DFT results

MS-B86bl gives the Va_Zr[0] defect in cubic ordered Hf0.5Zr0.5Al2 (F-43m, #216) (24-atom cell, from the pure elements) a ΔEf of 3.3 eV.
DFT-HSE06 gives the Li_i[0] defect in trigonal NaKTeBr6 (P312, #149) (27-atom cell, from the pure elements) (remark: doubtful: it includes the strain energy of another functional's geometry) a ΔEf of -1.1 eV.
DFT-r2SCAN predicts that the Va_W[0] defect in rhombohedral W2V11 (R-3m, #166) (52-atom cell, W-rich) has a ΔEf of 6.0 eV.
DFT-HSE06 predicts that the Ir_i[0] defect in tetragonal In2PdIrBa (P4/nmm, #129) (30-atom cell, from the pure elements) (remark: doubtful: it includes the strain energy of another functional's geometry) has a ΔEf of 1.0 eV.
DFT (LDA) gives a neutral Sn interstitial in Cd4Sn5GeO16 (P-1) (26-atom cell, from the pure elements) (remark: doubtful: it includes the strain energy of another functional's geometry) a ΔEf of -0.1 eV.
WC predicts that a neutral O vacancy (next to 1 Hf and 2 V) in V4HfTiO10 (Amm2) (48-atom cell, from the pure elements) (remark: doubtful: it includes the strain energy of another functional's geometry) has a ΔEf of 6.1 eV.
vdW-DF-cx gives the Ge_Co[0] defect in tetragonal CuCoCaGe2 (I-4m2, #119) (25-atom cell, from the pure elements) (remark: doubtful: it includes the strain energy of another functional's geometry) a ΔEf of 0.4 eV.
DFT (LDA) gives a neutral S vacancy (site 3 of 4) in TlCr5S8 (C2/m) (28-atom cell, from the pure elements) (remark: not the ground state; doubtful: it includes the strain energy of another functional's geometry) a ΔEf of 3.0 eV.
DFT-HSE06 predicts that the Sn_Si[0] defect (site 2 of 9) in monoclinic ordered Sn0.4375Si0.5625 (Cm, #8) (48-atom cell, Si-rich) (remark: doubtful: it includes the strain energy of another functional's geometry) has a ΔEf of -0.3 eV.
r2SCAN+SOC gives the Va_Ag[0] defect in orthorhombic SnZnAg2S2Te2 (Fmm2, #42) (32-atom cell, from the pure elements) (remark: doubtful: it includes the strain energy of another functional's geometry) a ΔEf of 0.2 eV.
LAK predicts that the Rb_Cs[0] defect in orthorhombic MgRb2CsBr5 (Immm, #71) (36-atom cell, from the pure elements) (remark: doubtful: it includes the strain energy of another functional's geometry) has a ΔEf of 0.3 eV.
r2SCAN+D4 gives a neutral Na vacancy (site 1 of 2) in Na2TlSbI6 (R3) (30-atom cell, from the pure elements) (remark: doubtful: it includes the strain energy of another functional's geometry) a ΔEf of 3.5 eV.